Simulation summary

Ga33O47 [Pm, monoclinic]; DFT-r2SCAN (remark: with most of the surface rearranged); degree of elongation of the equilibrium particle shape 1.04; surface area fraction of the dominant form on the equilibrium crystal shape 55 %; degree of sphericity of the equilibrium crystal habit 0.78
FeB [Cmcm, orthorhombic]; DFT-r2SCAN; degree of elongation of the equilibrium particle shape 1.04; equilibrium crystal shape (ECS) flatness 1.08; surface area fraction of the dominant form on the equilibrium crystal shape 64 %; area-weighted mean surface energy from the Wulff construction 2.28 J m-2; formation energy ΔEf for a 5 nm crystallite -0.113 eV/atom; degree of sphericity of the equilibrium crystal habit 0.90
Zr5CSb3 [Pnma]; DFT-r2SCAN; degree of elongation of the equilibrium particle shape 1.1; equilibrium crystal shape (ECS) flatness 1.19; surface area fraction of the dominant form on the equilibrium crystal shape 29 %; area-weighted mean surface energy from the Wulff construction 1.02 J m-2; formation energy ΔEf for a 5 nm crystallite -0.510 eV/atom; degree of sphericity of the equilibrium crystal habit 0.93
Sn3Fe [Cmce, orthorhombic]; DFT-r2SCAN; degree of elongation of the equilibrium particle shape 1.01; equilibrium crystal shape (ECS) flatness 1.47; surface area fraction of the dominant form on the equilibrium crystal shape 30 %; area-weighted mean surface energy from the Wulff construction 0.57 J m-2; formation energy ΔEf for a 5 nm crystallite 0.266 eV/atom; degree of sphericity of the equilibrium crystal habit 0.92
La4PdCu2Si3HCl [R3m]; DFT-r2SCAN; degree of elongation of the equilibrium particle shape 1; equilibrium crystal shape (ECS) flatness 2.53; surface area fraction of the dominant form on the equilibrium crystal shape 51 %; area-weighted mean surface energy from the Wulff construction 0.77 J m-2; formation energy ΔEf for a 5 nm crystallite -0.858 eV/atom; degree of sphericity of the equilibrium crystal habit 0.80
V13S24 [C2/m, monoclinic]; DFT-r2SCAN; degree of elongation of the equilibrium particle shape 1.11; equilibrium crystal shape (ECS) flatness 1.57; surface area fraction of the dominant form on the equilibrium crystal shape 24 %; area-weighted mean surface energy from the Wulff construction 0.30 J m-2; formation energy ΔEf for a 5 nm crystallite -1.033 eV/atom; degree of sphericity of the equilibrium crystal habit 0.86
CrSrN2 [P2_1/c, monoclinic]; DFT-r2SCAN; degree of elongation of the equilibrium particle shape 1.05; equilibrium crystal shape (ECS) flatness 1.5; surface area fraction of the dominant form on the equilibrium crystal shape 34 %; area-weighted mean surface energy from the Wulff construction 0.90 J m-2; formation energy ΔEf for a 5 nm crystallite -0.841 eV/atom; degree of sphericity of the equilibrium crystal habit 0.89
Ag42Rb5 [P-3, trigonal]; r2SCAN+rVV10; degree of elongation of the equilibrium particle shape 1; surface area fraction of the dominant form on the equilibrium crystal shape 79 %; area-weighted mean surface energy from the Wulff construction 0.27 J m-2
ordered LaY2Ni2CuSi5Se0.25S0.75 [Pmm2, orthorhombic]; DFT-r2SCAN; degree of elongation of the equilibrium particle shape 1.06; equilibrium crystal shape (ECS) flatness 4.1; surface area fraction of the dominant form on the equilibrium crystal shape 68 %; area-weighted mean surface energy from the Wulff construction 0.61 J m-2; formation energy ΔEf for a 5 nm crystallite -0.867 eV/atom; degree of sphericity of the equilibrium crystal habit 0.66
IrPt2RbSe6 [C2/m, monoclinic]; r2SCAN+rVV10; degree of elongation of the equilibrium particle shape 1.01; equilibrium crystal shape (ECS) flatness 2.86; surface area fraction of the dominant form on the equilibrium crystal shape 54 %; area-weighted mean surface energy from the Wulff construction 0.46 J m-2; formation energy ΔEf for a 5 nm crystallite -0.461 eV/atom; degree of sphericity of the equilibrium crystal habit 0.76
In4GeTe4 [I-4, tetragonal]; r2SCAN+rVV10; degree of elongation of the equilibrium particle shape 1.22; equilibrium crystal shape (ECS) flatness 1; surface area fraction of the dominant form on the equilibrium crystal shape 37 %; area-weighted mean surface energy from the Wulff construction 0.50 J m-2; formation energy ΔEf for a 5 nm crystallite -0.231 eV/atom; degree of sphericity of the equilibrium crystal habit 0.93
Y8HfN8F2 [C2/m]; r2SCAN+rVV10; degree of elongation of the equilibrium particle shape 1; equilibrium crystal shape (ECS) flatness 4.93; surface area fraction of the dominant form on the equilibrium crystal shape 67 %; area-weighted mean surface energy from the Wulff construction 0.65 J m-2; formation energy ΔEf for a 5 nm crystallite -2.236 eV/atom; degree of sphericity of the equilibrium crystal habit 0.58
Gd2GeO5 [P21/c]; r2SCAN+rVV10; degree of elongation of the equilibrium particle shape 1.42; equilibrium crystal shape (ECS) flatness 1.17; surface area fraction of the dominant form on the equilibrium crystal shape 31 %; area-weighted mean surface energy from the Wulff construction 1.05 J m-2; formation energy ΔEf for a 5 nm crystallite -3.033 eV/atom; degree of sphericity of the equilibrium crystal habit 0.87
Na2Si2O5 [P21/c]; DFT-r2SCAN; degree of elongation of the equilibrium particle shape 1.18; equilibrium crystal shape (ECS) flatness 2.48; surface area fraction of the dominant form on the equilibrium crystal shape 58 %; area-weighted mean surface energy from the Wulff construction 0.74 J m-2; formation energy ΔEf for a 5 nm crystallite -2.632 eV/atom; degree of sphericity of the equilibrium crystal habit 0.75
Sc5Hf3N8 [R-3m]; DFT-r2SCAN; degree of elongation of the equilibrium particle shape 1; equilibrium crystal shape (ECS) flatness 1; surface area fraction of the dominant form on the equilibrium crystal shape 100 %; area-weighted mean surface energy from the Wulff construction 1.56 J m-2; formation energy ΔEf for a 5 nm crystallite -1.987 eV/atom; degree of sphericity of the equilibrium crystal habit 0.81
Mo6ZnS14Cl10 [R3m, rhombohedral]; r2SCAN+D4; degree of elongation of the equilibrium particle shape 1; formation energy ΔEf for a 5 nm crystallite -0.856 eV/atom